Calculated properties

amorphous InGaZnO4 generated with a cooling rate of 3 K/ps, Ga atom (neighbours O at 1.86, 1.86 and 1.87 Å; H at 1.54 Å; nearest metal Zn at 2.85 Å; 1.54 Å from the defect) at an O vacancy holding one H (charge -1; as H on metal; the missing O was bonded to 2 Ga and 1 Zn; nearest metals Ga at 1.6 Å, Zn at 1.7 Å, Ga at 2.1 Å, Ga at 3.1 Å and Zn at 3.5 Å) | r2SCAN ΔSCF (remark: not checked against measurements; a learned potential made the glass; it may ionize in a larger cell; metals trap two of the electrons, and in HSE06 such forms are almost never as stable as charge +1; without the cell's charged background, about 0.2 eV higher per unit of positive charge) | Ga 2p XPS binding energy shift vs. the mean over Ga atoms in the defect-free film -0.24 eV